Computed values

Ca<sub>2</sub>Ni<sub>3</sub>Ge<sub>2</sub> [Pmma], relaxed using the r2SCAN functional, b the shortest axis and a the longest / r2SCAN / product ρλ of resistivity and mean free path (constant mean free path, along a) 17.7 ×10⁻¹⁶ Ω m² / product ρλ of resistivity and mean free path (constant mean free path, along b) 12.4 ×10⁻¹⁶ Ω m² / product ρλ of resistivity and mean free path (constant mean free path, along c) 74.7 ×10⁻¹⁶ Ω m² / product ρλ of resistivity and mean free path (constant mean free path, from the conductivity's mean over directions) 19.9 ×10⁻¹⁶ Ω m²
TiN (titanium(III) nitride) [Fm-3m], vacancy-mediated iron diffusion, replacing titanium, with a titanium-site vacancy as its partner / RPBE on r2SCAN geometries (remark: the same calculation in r2SCAN missed its lab check) / activation energy of diffusion at a fixed vacancy concentration 2.74 eV
SiMe3(NHSiMe3) adsorbed on bare Ge(100), with buckled dimers (p(2×2)), coverage 0.78 per nm², intact / HSE06-D3//r2SCAN+rVV10 (remark: the same calculation in r2SCAN+rVV10 missed its lab check) / adsorption energy (negative if bound) -1.04 eV
gas-phase dissociation ZrCpBr2⁻ → ZrBr2⁻ + Cp / ωB97M-V//ωB97X-D3(BJ) (remark: not checked against measurements; a ground state's spin is unsure) / dissociation energy at 0 K 4.29 eV
AlH(acac) adsorbed on Al/Co-terminated CoAl(110), acac: acetylacetonate / rev-vdW-DF2 / net Bader charge on the adsorbate 0.72 e / work function change on adsorption (one adsorbate per 0.91 nm²) -1.60 eV / highest harmonic wavenumber of the adsorbate 3118 cm-1
Al at the [1-100](11-24) STGB in hcp Ru (tilt axis [1-100], boundary plane (11-24)), Γ = 1/0.65 atoms/nm² / PBEsol (remark: the same calculation in r2SCAN missed its lab check) / segregation energy from a substitutional site in bulk Ru (negative if bound) (most stable site) -0.59 eV
gaseous BEt2, name: diethylboron / B2GP-PLYP-D3(BJ)//ωB97X-D3(BJ) (remark: not checked against measurements) / vertical ionization energy 7.08 eV / vertical electron affinity 0.02 eV / adiabatic electron affinity 0.18 eV / anion vertical detachment energy 0.38 eV
Si<sub>2</sub>Cl<sub>6</sub> adsorbed on fluorinated monoclinic HfO<sub>2</sub>(001) with 7.6 bridging F per nm², 0.95 intact molecules per nm² / r2SCAN+rVV10 (remark: not checked against measurements; partly dissociated, with a bond stretched by over 18%; one of several forms of this termination; the surface is metastable, as it has a lower form) / adsorption energy (negative if bound) -2.06 eV
Al<sub>8</sub>Mo<sub>3</sub> [C2/m], off-center substitutional N at the Mo site, 2a sublattice of Mo, cell setting with β = 101° / r2SCAN (remark: a host atom left its site as it relaxed) / relaxation volume (220-site supercell) -1.3 Å³ / distance from the defect atom to the nearest Al atom 1.92 Å / displacement of the N defect atom from the center of its site 1.35 Å
amorphous indium-zinc oxide (1:3 In:Zn), O atom (bonded to 1 In and 3 Zn; 3.00 Å from the defect) at an O vacancy holding one H (charge +1; as H on metal; the missing O was bonded to 1 In and 3 Zn; nearest metals Zn at 2.0 Å, Zn at 2.0 Å, In at 2.4 Å, Zn at 2.4 Å and Zn at 3.2 Å) / LAK on r2SCAN geometries (remark: such values missed their lab check; a learned potential made the glass) / quadrupole coupling C_Q of ¹⁷O -1.01 MHz
the gas-phase reaction Hf(CH3)2Cp2 + cyclo[NHSiH2NHSiH2] → Hf(cyclo[NSiH2NHSiH2])(CH3)2Cp + CpH, second reactant: a molecular model of a silazane ring of two Si; surface modeled: silicon nitride / ωB97M-V//ωB97X-D3(BJ) (remark: not checked against measurements; a structure keeps a stray imaginary mode) / reaction enthalpy at 298 K 59.9 kJ/mol / Gibbs energy of reaction at 100 °C and 1 bar 44.7 kJ/mol / Gibbs energy of reaction at 200 °C and 1 bar 41.8 kJ/mol / Gibbs energy of reaction at 300 °C and 1 bar 39.2 kJ/mol / Gibbs energy of reaction at 400 °C and 1 bar 36.7 kJ/mol
Rh(acac)3 adsorbed on Rh(111) precovered with 2.5 CH3 per nm², 1.57 nm² cell, acac: acetylacetonate / rev-vdW-DF2 (remark: the search may have missed a lower arrangement of the layer) / shortest bond from adsorbate C to surface Rh 2.15 Å / shortest bond from adsorbate O to surface Rh 2.04 Å / longest C-C bond length within the adsorbate 1.52 Å / longest Rh-O bond length within the adsorbate 2.09 Å / longest C-O bond length within the adsorbate 1.41 Å